DFT results

4H-SiC, point defect Ti_Si, most stable geometry for each charge state
functional: HSE06
remark: not checked against measurements
minimum eigenvalue of the elastic dipole tensor P(q = -1), electron chemical potential at the VBM (positive for a defect that expands the host): 9.4 eV
middle eigenvalue of the elastic dipole tensor, charge state -1, EF at the valence band maximum (positive for lattice expansion): 9.9 eV
highest elastic dipole principal value for the defect with charge -1, Fermi level at the top of the valence band (expansion positive): 13.3 eV

wurtzite GaN (P63mc), Mg on Ga's site next to interstitial F, in its lowest form at each charge
functional: HSE06
remark: not checked against measurements
minimum eigenvalue of the elastic dipole tensor P(q = -2), electron chemical potential at the VBM (positive for a defect that expands the host): 12.6 eV
middle eigenvalue of the elastic dipole tensor, charge state -2, EF at the valence band maximum (positive for lattice expansion): 13.4 eV
highest elastic dipole principal value for the defect with charge -2, Fermi level at the top of the valence band (expansion positive): 17.7 eV

baddeleyite-type HfO2, N_i–H_i complex, most stable geometry for each charge state
functional: r²SCAN
remark: the pair may not be bound; the supercell may bias an open shell's anisotropy; not checked against measurements
minimum eigenvalue of the elastic dipole tensor P(q = +3), electron chemical potential at the VBM (positive for a defect that expands the host): 3.5 eV
middle eigenvalue of the elastic dipole tensor, charge state +3, EF at the valence band maximum (positive for lattice expansion): 11.8 eV
highest elastic dipole principal value for the defect with charge +3, Fermi level at the top of the valence band (expansion positive): 16.7 eV

InGaZnO4 (P2/m), Sn_Ga–Li_Zn complex, chemically ordered cations, lowest-energy relaxed structure in each charge state
functional: HSE06
remark: not checked against measurements
minimum principal component of the elastic dipole tensor for q = 0 (positive = expansive): 5.3 eV
second-largest principal component of the elastic dipole tensor for charge state 0 (positive if the defect expands the lattice): 5.6 eV
largest principal value of the elastic dipole tensor in charge state 0 (positive for lattice expansion): 5.9 eV

alpha-quartz SiO2, point defect F_i, most stable geometry for each charge state
functional: HSE06
remark: not checked against measurements
minimum eigenvalue of the elastic dipole tensor P(q = -1), electron chemical potential at the VBM (positive for a defect that expands the host): 0.8 eV
middle eigenvalue of the elastic dipole tensor, charge state -1, EF at the valence band maximum (positive for lattice expansion): 5.8 eV
highest elastic dipole principal value for the defect with charge -1, Fermi level at the top of the valence band (expansion positive): 11.0 eV

diamond cubic Si (Fd-3m), V_Si–Sn_Si complex, most stable geometry for each charge state
functional: HSE06
minimum eigenvalue of the elastic dipole tensor P(q = -1), electron chemical potential at the VBM (positive for a defect that expands the host): -20.4 eV
middle eigenvalue of the elastic dipole tensor, charge state -1, EF at the valence band maximum (positive for lattice expansion): -2.9 eV
highest elastic dipole principal value for the defect with charge -1, Fermi level at the top of the valence band (expansion positive): 2.2 eV

corundum (Al2O3), N_O–F_O complex, most stable geometry for each charge state
functional: DD-r²SCAN
remark: the supercell may bias an open shell's anisotropy; not checked against measurements
minimum eigenvalue of the elastic dipole tensor P(q = +1), electron chemical potential at the VBM (positive for a defect that expands the host): -0.9 eV
middle eigenvalue of the elastic dipole tensor, charge state +1, EF at the valence band maximum (positive for lattice expansion): 7.0 eV
highest elastic dipole principal value for the defect with charge +1, Fermi level at the top of the valence band (expansion positive): 13.1 eV